DFT results

LC-ωPBE gives Ag2Cu4As2Se3S5 in Cm (remark: doubtful: it includes the strain energy of another functional's geometry) an energy of mixing ΔE_mix (reference states: AgCu2AsS4 and AgCu2AsSe4, both in space group I-42m) of 5.550 meV per atom.
r2SCAN meta-GGA gives AgCu2AsSe2S2 in Fmm2 an energy of mixing ΔE_mix (reference states: AgCu2AsS4 and AgCu2AsSe4, both in space group I-42m) of 6.196 meV per atom.